Computed values

SrCa$_8$Mg$_4$ [C2/m, monoclinic] was studied in r²SCAN+SOC, where its density of states N(E) averaged over approximately E$_F$ ± 0.4 eV equals 0.931 states/eV per atom.
Within HSEsol, MoAl$_5$ [P6$_3$22, hexagonal] is found to have a density of states N(E) averaged over approximately E$_F$ ± 0.4 eV of 0.158 states/eV per atom.
Al substituting for Fe in VFeIrRh [I-4m2] (1 in 8) was studied in r2SCAN (remark: doubtful), where its density of states N(E) averaged over approximately E$_F$ ± 0.4 eV equals 0.700 states/eV per atom, its spin polarization P close to the Fermi level equals -0.11 %, its total spin magnetic moment of the cell equals 2.953 μ_B and its maximum site-projected spin moment equals 3.185 μ_B.
Within PBEsol, a neutral Al-on-Co antisite (8-fold site) in TiIr2Co3Al2 [P-4m2] (32-atom cell) is found to have a density of states N(E) averaged over approximately E$_F$ ± 0.4 eV of 0.667 states/eV per atom, a spin polarization P close to the Fermi level of -29.43 %, a total spin magnetic moment of the cell of 11.07 μ_B and a maximum site-projected spin moment of 1.408 μ_B.